Task: estimate the DFT-PBEsol result for a (100) slab of Pd₂AuAg₂In₂ (C2/m) (13.7 Å thick film).
Answer: mean density of states in a window of roughly ±0.2 eV centred on EF 0.349 states/eV per atom

Task: estimate the HSE03 result for a film, in (110) orientation, of tin selenide (SnSe) (around 8 angstroms thick, outermost selenium swapped out for sulfur).
Answer: calculated minimum direct energy gap 1.096 eV

Q: What does DFT-r2SCAN give for the neutral point defect V_Rh (site 5 of 5) in Rh₁₄CuAl (P4/mmm) (32-atom cell, chemical potentials of the pure elements)?
A: The formation energy is 1.8 eV.

Q: What does DFT-r2SCAN give for Sr₂Mg₅Ag₅ (Pmmm)?
A: The volume is 23 Å³ per atom.